Calculated properties

We ran r2SCAN+rVV10 on C7H7NO4S [P21/c, No. 14] and found that its shortest C–H bond length is 1.08 Å, its shortest O–N bond length is 1.22 Å, its nearest-neighbour spacing d(C–C) is 1.39 Å and its shortest O–S bond length is 1.45 Å.